Simulation summary

intermetallic Sc<sub>3</sub>PdGa<sub>2</sub> [No. 123] by MS0 (remark: doubtful: it includes the strain energy of another functional's geometry) -> enthalpy of formation -0.77 eV per atom
ordered Cd<sub>0.75</sub>Zn<sub>0.25</sub>S<sub>0.75</sub>Te<sub>0.25</sub> [No. 8], (010) slab, 6.2 Å thick film by HISS -> calculated E<sub>g</sub> 3.23 eV
SnGe5 [P1], Si substituting for Sn (site 2 of 2), 1 in 6 by GGA-PBEsol -> energy of substitution -0.07 eV
Na6LaLuAs4 [C2/m] by HSE -> calculated E<sub>g</sub> 1.42 eV
intermetallic TiRu<sub>2</sub>Al [No. 123], (110) slab, 6.4 Å thick film by GGA-PBEsol -> work function 4.72 eV
ordered Mg<sub>0.5</sub>Hg<sub>0.5</sub>SiP<sub>2</sub> [No. 82], Hg-site Cd, 1/5 substitution by PBEsol+D3(BJ) (remark: doubtful: it includes the strain energy of another functional's geometry) -> energy of substitution -0.35 eV
intermetallic Pt<sub>3</sub>NiAl<sub>5</sub> [No. 156] by LDA -> electronic density of states near the Fermi level (within about 0.4 eV) 0.532 states/eV per atom
KNbO<sub>3</sub> (potassium niobate) [No. 148], (11-20) slab, 10.9 Å thick film by GGA-PBEsol -> calculated E<sub>g</sub> 3.98 eV
intermetallic Ti<sub>3</sub>IrRh<sub>2</sub> [No. 123], Ti-site vanadium (next to 8 Rh and 4 Ti), 1/12 substitution by r2SCAN+D3(BJ) (remark: doubtful) -> net magnetic moment of the simulation cell (spin only) 2.502 Bohr magnetons
(001) InSeO3F surface [P-1, No. 2], 6.5 Å thin film by vdW-DF3-opt1 -> ionisation energy 7.13 eV
tantalum vanadium silicide (TaV<sub>2</sub>Si<sub>6</sub>) [No. 21] by r2SCAN+SOC -> atomic volume 13.2 Å³/atom
intermetallic ScNbPd<sub>6</sub> [No. 123], Pd-site Au (next to 4 Nb and 8 Pd), 1/24 substitution by r²SCAN -> electronic density of states near the Fermi level (within about 0.4 eV) 0.533 states/eV per atom
GaNbO4 [I41md] by SevenNet-l3i5 (machine-learned potential) -> lowest zone-center optical phonon frequency (negative if imaginary) 83.02 cm⁻¹
Ru2Ir2Co [R3m], (11-20) surface, 9.3 Å film by GGA-PBEsol -> work function 4.79 eV
vanadium rhodium antimonide (VRhSb) [No. 216] by HSE (remark: doubtful: it includes the strain energy of another functional's geometry) -> enthalpy of formation -0.57 eV per atom
Si<sub>8</sub>C<sub>7</sub>Ge [No. 38] by r²SCAN -> a-axis lattice constant 6.385 Å, length of lattice vector b 6.373 Å, lattice constant c 8.983 Å
intermetallic Sr<sub>4</sub>CuAg<sub>3</sub>Zn<sub>2</sub> [No. 8] by MACE-MPA-0 (machine-learned potential) -> enthalpy of formation -0.23 eV per atom
TaW<sub>3</sub>S<sub>3</sub>Se<sub>5</sub> [No. 156], neutral H interstitial defect, supercell of 36 atoms by r2SCAN-L -> electronic density of states near the Fermi level (within about 0.4 eV) 0.146 states/eV per atom
BaTiO<sub>3</sub> (barium titanate) [No. 12], (100) slab, 12.9 Å thick film by SevenNet-0 (machine-learned potential) -> surface energy σ 0.21 J/m^2
MnSe [I-4m2], Cu substituting for Mn, 1 in 16 by r²SCAN -> a-axis lattice constant 4.154 Å, lattice constant c 5.696 Å, average distance from the dopant site to its 4 nearest neighbors 2.423 Å, volumetric strain based on volume per atom -1.420 %
Al<sub>2</sub>GaB<sub>3</sub>N<sub>6</sub> [No. 157] by PET-OMat-S (machine-learned potential) -> enthalpy of formation -0.81 eV per atom
ZrAuGa2 [P4/mmm], neutral Au vacancy, 32-atom cell by r2SCAN+SOC -> electronic density of states near the Fermi level (within about 0.4 eV) 0.394 states/eV per atom
intermetallic Co<sub>4</sub>Ni [No. 71], (010) slab, 3.5 Å thick film by HSE (remark: doubtful: it includes the strain energy of another functional's geometry) -> surface energy σ 1.83 J/m^2
PdTl2F6 [P-3m1], Pb substituting for Tl, 1 in 6 by PET-OMat-S (machine-learned potential) -> energy of substitution -1.13 eV